silver gold indium antimonide (AgAu$_{7}$In$_{2}$Sb$_{2}$) (C2/m) by r2SCAN meta-GGA => unscreened Drude plasma energy 5.53 eV, minimum unscreened plasma energy over polarizations 3.73 eV, localised surface plasmon Q factor (−ε$_{1}$/ε$_{2}$) for 633 nm light 1.5, solar absorptance of an opaque sample 21 %, T$_{lum}$ (film thickness 10 nm) 27 %, bandwidth of hyperbolic dispersion 0.00 eV
MgIn2Bi2 (Cm) by r²SCAN+rVV10 => unscreened Drude plasma energy 3.09 eV, minimum unscreened plasma energy over polarizations 2.15 eV, ħω of the lowest plasmon 11.39 eV, localised surface plasmon Q factor (−ε$_{1}$/ε$_{2}$) for 633 nm light 0.04, solar absorptance of an opaque sample 37 %, T$_{lum}$ (film thickness 10 nm) 13 %
YCuSbO (P4/nmm) by r2SCAN meta-GGA => unscreened Drude plasma energy 4.32 eV, minimum unscreened plasma energy over polarizations 0.43 eV, ħω of the lowest plasmon 1.96 eV, above-plasmon transparency window width 0.00 eV, solar absorptance of an opaque sample 54 %, T$_{lum}$ (film thickness 10 nm) 82 %
InTe$_{2}$Se (P2$_{1}$/m) by r²SCAN+rVV10 => unscreened Drude plasma energy 6.32 eV, minimum unscreened plasma energy over polarizations 0.30 eV, ħω of the lowest plasmon 15.84 eV, localised surface plasmon Q factor (−ε$_{1}$/ε$_{2}$) for 633 nm light 0.46, solar absorptance of an opaque sample 31 %, T$_{lum}$ (film thickness 10 nm) 30 %
Sc$_{2}$Mg$_{2}$PdPt$_{2}$Zn (P$\bar{4}$m2) by r2SCAN meta-GGA => unscreened Drude plasma energy 5.56 eV, ħω of the lowest plasmon 12.44 eV, localised surface plasmon Q factor (−ε$_{1}$/ε$_{2}$) for 633 nm light 1.3, solar absorptance of an opaque sample 31 %, T$_{lum}$ (film thickness 10 nm) 50 %, bandwidth of hyperbolic dispersion 0.00 eV
Cu2 Pr1 Si2 (I4/mmm, no. 139) by r2SCAN meta-GGA => unscreened Drude plasma energy 5.25 eV, ħω of the lowest plasmon 15.48 eV, solar absorptance of an opaque sample 46 %, T$_{lum}$ (film thickness 10 nm) 27 %, bandwidth of hyperbolic dispersion 0.00 eV, average imaginary part of the interband relative permittivity (800–2500 nm) 15
Zr$_{3}$CBi (Cmmm) by r2SCAN meta-GGA => unscreened Drude plasma energy 3.03 eV, minimum unscreened plasma energy over polarizations 2.38 eV, ħω of the lowest plasmon 17.24 eV, solar absorptance of an opaque sample 49 %, T$_{lum}$ (film thickness 10 nm) 31 %, bandwidth of hyperbolic dispersion 0.00 eV
barium nickel boride (Ba$_{2}$Ni$_{9}$B$_{6}$) (R$\bar{3}$c) by r2SCAN meta-GGA => unscreened Drude plasma energy 2.45 eV, minimum unscreened plasma energy over polarizations 2.11 eV, ħω of the lowest plasmon 17.11 eV, solar absorptance of an opaque sample 48 %, T$_{lum}$ (film thickness 10 nm) 30 %, bandwidth of hyperbolic dispersion 0.00 eV
intermetallic LaRhPt$_{2}$Ga$_{4}$ (R$\bar{3}$m) by r2SCAN meta-GGA => unscreened Drude plasma energy 4.42 eV, minimum unscreened plasma energy over polarizations 2.73 eV, ħω of the lowest plasmon 14.56 eV, localised surface plasmon Q factor (−ε$_{1}$/ε$_{2}$) for 633 nm light 0.06, solar absorptance of an opaque sample 43 %, T$_{lum}$ (film thickness 10 nm) 31 %
intermetallic Ba$_{2}$Au$_{7}$Ga$_{2}$ (C2/m) by r2SCAN meta-GGA => unscreened Drude plasma energy 3.61 eV, minimum unscreened plasma energy over polarizations 2.76 eV, localised surface plasmon Q factor (−ε$_{1}$/ε$_{2}$) for 633 nm light 0.15, solar absorptance of an opaque sample 43 %, T$_{lum}$ (film thickness 10 nm) 32 %, bandwidth of hyperbolic dispersion 0.00 eV
InGaTe (P3m1) by r²SCAN+rVV10 => unscreened Drude plasma energy 5.22 eV, minimum unscreened plasma energy over polarizations 4.97 eV, ħω of the lowest plasmon 13.91 eV, localised surface plasmon Q factor (−ε$_{1}$/ε$_{2}$) for 633 nm light 0.34, solar absorptance of an opaque sample 35 %, T$_{lum}$ (film thickness 10 nm) 12 %
intermetallic Zr$_{2}$Cu$_{3}$Zn (P6$_{3}$/mmc) by r2SCAN meta-GGA => unscreened Drude plasma energy 3.61 eV, ħω of the lowest plasmon 15.05 eV, localised surface plasmon Q factor (−ε$_{1}$/ε$_{2}$) for 633 nm light 0.35, solar absorptance of an opaque sample 37 %, T$_{lum}$ (film thickness 10 nm) 24 %, bandwidth of hyperbolic dispersion 0.00 eV